Q: What does r²SCAN+rVV10 give for the etch step (*Si)GeF3 + HF(g) → *SiH + GeF4(g) (HF breaking the last Ge-Si back bond; once the site has reacted with 2 F2) on Si0.5Ge0.5(100)-(2×1) slab with every dimer atom bonded to a single F (one Ge at the site coordinated before the step to F at 1.70, 1.74 and 1.75 Å and Si at 2.38 Å, 1.22 nm² simulation cell) (remark: not checked against measurements; one random arrangement of the alloy)?
A: The adsorption energy of the reactant in the initial state, negative when bound is -0.39 eV, the E_rxn, isolated reactants to isolated products is 0.05 eV, the ΔE from separated reactants to adsorbed products, prior to desorption is -0.48 eV and the desorption energy of the gaseous reaction product is 0.53 eV.